DFT results

CrCo14Ni [P4/mmm] / r²SCAN / net magnetic moment μ 1.42 μ_B/atom
Co6Ni5Ir [Cmmm] / r²SCAN / net magnetic moment μ 1.31 μ_B/atom